First-principles data

compound	symmetry	functional	remark	highest optical phonon frequency at Γ [cm^-1]
Cd2MgO3	P-3m1	r²SCAN	without LO-TO splitting	521
Zn2TeF8	C2/m	r²SCAN	has imaginary modes; without LO-TO splitting	557